Calculated properties

When the gas-phase dissociation Pd(OH)(dmap) → Pd(dmap) + OH (dmap: 1-dimethylamino-2-propoxo) is calculated with B2GP-PLYP-D3(BJ)//ωB97X-D3(BJ) (remark: not checked against measurements), the D_0 is 2.96 eV. When the gas-phase dissociation Cu(nacnac)(CNMe) → Cu(CNMe) + nacnac (CNMe: methyl isocyanide, nacnac: N,N'-dimethyl-2,4-pentanediiminato) is calculated with r2SCAN-D4//ωB97X-D3(BJ) (remark: not checked against measurements), the D_0 is 4.40 eV. When GaCl₂(hfac)(g) → GaCl₂(g) + hfac(g) (hfac: hexafluoroacetylacetonato) is calculated with ωB97M-V//ωB97X-D3(BJ) (remark: not checked against measurements), the D_0 is 4.37 eV. We ran CCSD(T)//ωB97X-D3(BJ) on cleavage of the WOCl₄–AsH₃ bond in gas-phase WOCl₄(AsH₃) (remark: not checked against measurements; some of this molecule's thresholds have a large triples correction) and found that its D_0 is 0.33 eV. We ran CCSD(T)//ωB97X-D3(BJ) on the gas-phase dissociation Ta(NtBu)(OH) → Ta(NtBu) + OH (remark: not checked against measurements) and found that its D_0 is 5.12 eV. When the gas-phase dissociation GeMe3(O2CH) → GeMe3 + O2CH is calculated with CCSD(T)//ωB97X-D3(BJ) (remark: not checked against measurements), the D_0 is 4.75 eV. When the gas-phase dissociation GaF3(OMe2) → GaF2(OMe2) + F is calculated with CCSD(T)//ωB97X-D3(BJ) (remark: not checked against measurements), the D_0 is 5.73 eV. We ran B2GP-PLYP-D3(BJ)//ωB97X-D3(BJ) on the gas-phase dissociation Pt(MeCp)Me2(NH2) → Pt(MeCp)Me(NH2) + CH3 (remark: not checked against measurements) and found that its D_0 is 1.94 eV.